DFT results

zinc-blende boron nitride, Si–vacancy defect pair (SiB–VN), charge +1, spin 1/2, about Cs symmetry, nucleus: N with 4 B at 1.55 to 1.57 Å, 1.55 Å from the atom with the most spin, mean of 2 alike | HSE06 | principal ¹⁴N hyperfine value (smallest in size): 5.79 MHz | principal ¹⁴N hyperfine value (middle in size): 5.82 MHz | principal ¹⁴N hyperfine value (largest in size): 10.0 MHz | core-polarization part of the isotropic ¹⁴N hyperfine coupling: -0.85 MHz